Computed values

Fe2Co2PtNi intermetallic (space group No. 164) | r2SCAN+rVV10 | total magnetic moment per atom: 1.81 Bohr magnetons per atom